DFT (PBEsol) gives Nb$_{6}$InS$_{8}$ (#143) an a of 9.545 Å and a cell parameter along the c axis of 3.338 Å.